Br3CsSr [Pnma], (100)-oriented surface, slab thickness = 16.8 Å / DFT-PBEsol / average nearest-neighbor distance: 3.075 Å / z_max − z_min of the slab's atomic positions: 15.32 Å / shortest interatomic distance d_min: 2.874 Å
CNNbTa [Cm], (010)-oriented surface, slab thickness = 9.0 Å / DFT-PBE / average nearest-neighbor distance: 2.148 Å / z_max − z_min of the slab's atomic positions: 7.338 Å / shortest interatomic distance d_min: 2.006 Å
In [Im-3m], (111)-oriented surface, slab thickness = 5.5 Å / DFT-PBE / average nearest-neighbor distance: 3.190 Å / z_max − z_min of the slab's atomic positions: 3.206 Å / shortest interatomic distance d_min: 3.112 Å
AsGa3PSb [P3m1], (11-20)-oriented surface, slab thickness = 8.2 Å / DFT-PBE / average nearest-neighbor distance: 2.454 Å / z_max − z_min of the slab's atomic positions: 7.312 Å / shortest interatomic distance d_min: 2.353 Å
Cd5S2SeTe2 [R3m], (11-20)-oriented surface, slab thickness = 8.7 Å / DFT-PBEsol / average nearest-neighbor distance: 2.564 Å / z_max − z_min of the slab's atomic positions: 7.567 Å / shortest interatomic distance d_min: 2.467 Å
BN [Fmm2], sheet, 2 layers / rev-vdW-DF2 / average nearest-neighbor distance: 1.449 Å / thickness excluding van der Waals radii: 3.322 Å / average layer spacing d_avg: 3.321 Å
SeTeW [P-3m1], 2D form, 3-layer-thick film / PBE+D3(BJ) / average nearest-neighbor distance: 2.602 Å / thickness excluding van der Waals radii: 16.79 Å / average layer spacing d_avg: 6.639 Å
tetragonal FeTe [P4/nmm], sheet, 4 layers / rev-vdW-DF2 / average nearest-neighbor distance: 2.561 Å / thickness excluding van der Waals radii: 23.28 Å / average layer spacing d_avg: 6.533 Å
Ga2STe, 2D form / DFT-PBE / average nearest-neighbor distance: 2.451 Å / thickness excluding van der Waals radii: 5.268 Å / lattice parameter a: 3.895 Å / length of lattice vector b: 6.673 Å / mean separation ⟨d⟩ between sulfur and its 3 closest neighbors: 2.399 Å / mean separation ⟨d⟩ between tellurium and its 3 closest neighbors: 2.671 Å
baddeleyite-type O2Ti, (001)-oriented surface, slab thickness = 10.0 Å / DFT-PBE / average nearest-neighbor distance: 1.847 Å / z_max − z_min of the slab's atomic positions: 9.508 Å / shortest interatomic distance d_min: 1.786 Å
MoNbSi6W [Fmm2], (100)-oriented surface, slab thickness = 6.8 Å / DFT-PBEsol / average nearest-neighbor distance: 2.558 Å / z_max − z_min of the slab's atomic positions: 4.661 Å / shortest interatomic distance d_min: 2.503 Å
wurtzite InP, (11-20)-oriented surface, slab thickness = 4.1 Å / DFT-r2SCAN / average nearest-neighbor distance: 2.483 Å / z_max − z_min of the slab's atomic positions: 2.490 Å / shortest interatomic distance d_min: 2.483 Å
GeO4Si [P-421m], (001)-oriented surface, slab thickness = 16.7 Å / DFT-PBEsol / average nearest-neighbor distance: 1.797 Å / z_max − z_min of the slab's atomic positions: 15.53 Å / shortest interatomic distance d_min: 1.747 Å
C3NbTa2 [P-3m1], (10-10)-oriented surface, slab thickness = 8.2 Å / DFT-PBE / average nearest-neighbor distance: 2.090 Å / z_max − z_min of the slab's atomic positions: 7.016 Å / shortest interatomic distance d_min: 2.007 Å
LiAlS2 [P3m1], (11-20) surface, 9.4 Å film / DFT-PBEsol / average nearest-neighbor distance: 2.234 Å / z_max − z_min of the slab's atomic positions: 8.498 Å / shortest interatomic distance d_min: 2.108 Å
AgBrGaN [R3m], (11-20)-oriented surface, slab thickness = 10.0 Å / DFT-PBEsol / average nearest-neighbor distance: 2.090 Å / z_max − z_min of the slab's atomic positions: 11.76 Å / shortest interatomic distance d_min: 1.851 Å
ScNbC2 [R-3m], (11-20) surface, 7.9 Å film / DFT-PBEsol / average nearest-neighbor distance: 2.155 Å / z_max − z_min of the slab's atomic positions: 6.316 Å / shortest interatomic distance d_min: 2.054 Å
MoSeTe [Pnma], sheet, 3 layers / PBE+D3(BJ) / average nearest-neighbor distance: 2.626 Å / thickness excluding van der Waals radii: 17.19 Å / average layer spacing d_avg: 6.517 Å
PtSeTe [P-3m1], (10-10)-oriented surface, slab thickness = 17.0 Å / DFT-PBEsol / average nearest-neighbor distance: 2.575 Å / z_max − z_min of the slab's atomic positions: 15.75 Å / shortest interatomic distance d_min: 2.479 Å
WC-type CMo, (11-20)-oriented surface, slab thickness = 10.1 Å / DFT-PBEsol / average nearest-neighbor distance: 2.123 Å / z_max − z_min of the slab's atomic positions: 8.496 Å / shortest interatomic distance d_min: 2.021 Å
orthorhombic LaO3Sc [Pnma], (100)-oriented surface, slab thickness = 8.6 Å / DFT-PBEsol / average nearest-neighbor distance: 2.106 Å / z_max − z_min of the slab's atomic positions: 7.476 Å / shortest interatomic distance d_min: 1.986 Å
Ge4NiRu [R-3m], (11-20)-oriented surface, slab thickness = 8.1 Å / DFT-PBEsol / average nearest-neighbor distance: 2.432 Å / z_max − z_min of the slab's atomic positions: 6.172 Å / shortest interatomic distance d_min: 2.376 Å
BaAl2P2 [P63/mmc], (11-20) surface, 6.0 Å film / DFT-PBE / average nearest-neighbor distance: 2.508 Å / z_max − z_min of the slab's atomic positions: 4.741 Å / shortest interatomic distance d_min: 2.332 Å
omega-phase Ti, (0001)-oriented surface, slab thickness = 7.5 Å / DFT-PBEsol / average nearest-neighbor distance: 2.667 Å / z_max − z_min of the slab's atomic positions: 5.273 Å / shortest interatomic distance d_min: 2.602 Å